DFT results

crystal; space group; case; theory; ab-plane electron-phonon resistivity at 300 K [μΩ-cm]; c-axis ρ_e-ph at 300 K [μΩ-cm]; electron-phonon coupling strength λ; average distance an electron travels between collisions at 300 K [nm]
Ti₄AuC₂S; #187; -; DFT-r2SCAN; 64.16; 92.10; 1.577; 3.072
WTiSi₂; #99; on the lattice of WMoSi2; DFT-PBEsol; 12.57; 40.92; 0.375; 6.802
Lu3GeS2; P-3m1; on the lattice of Sc3GeS2; DFT-PBEsol; 31.81; 40.26; 0.435; 5.536
SrTi₂Pt₂; #139; on the lattice of SrZr2Pt2; DFT-PBEsol; 21.60; 47.27; 0.236; 7.912